1. La2Ir2RhHg (space group C2/m): PET-MAD-S 1.6 (machine-learned potential) E_form -0.57 eV/atom